Calculated properties

Calculations on the (010) surface of PdNiGe2 (Pmn21) (16.7 Å film) with optB86b-vdW yield a work function φ of 4.76 eV. With LDA, we obtain for the (001) surface of SnSiGe2 (C2/m) (7.1 Å film, hydrogen-capped) (remark: doubtful: it includes the strain energy of another functional's geometry) a γ (relative to bulk and molecular H2) of 0.401 J m-2. With GGA-PBE, we obtain for the (110) surface plane of hafnium orthosilicate (F-43m, #216) (slab thickness = 5.9 Å) an ionisation energy of 7.69 eV. Calculations on the (001) surface of rock-salt RbF (Fm-3m) (17.2 Å film) with PBE+D3 yield an ionisation energy of 5.68 eV. Calculations on the (110) surface plane of zinc-blende indium(III) antimonide (F-43m, #216) (slab thickness = 11.4 Å) with GGA-PBE (remark: doubtful: it includes the strain energy of another functional's geometry) yield a specific surface energy of 0.35 J m-2. Calculations on the (100) surface plane of Ni2LuGe2 (I4/mmm, #139) (slab thickness = 6.0 Å) with GGA-PBE yield a work function φ of 4.34 eV. With LDA (VWN), we obtain for a thin (111)-oriented layer of FeNi3 (ca. 10 Å thick, outermost nickel exchanged for cobalt) a D(E) averaged from about 0.2 eV below to about 0.2 eV above EF of 1.044 states/eV per atom and a maximum local spin moment of 2.834 μB. Calculations on the (10-10) surface plane of CrMoC2 (P-3m1, #164) (slab thickness = 9.7 Å) with GGA-PBEsol (remark: doubtful) yield a work function φ of 4.61 eV. With r2SCAN+D3(BJ), we obtain for Si substituting for Ga in β-GaSe (P63/mmc) (1 in 16) (remark: doubtful) a substitutional energy of 2.01 eV. Calculations on the (110) surface plane of Heusler SnRh2Mn (Fm-3m, #225) (slab thickness = 8.8 Å) with r²SCAN yield a calculated energy band gap of 0.00 eV. With GGA-PBE, we obtain for the (010) surface of Li3Al2GaO6 (C2/m) (12.8 Å film) an ionisation energy of 5.97 eV. With HSE06@PBE, we obtain for a sheet of WMoSTe3 (Cm) (2 layers) a calculated direct band gap of 1.337 eV.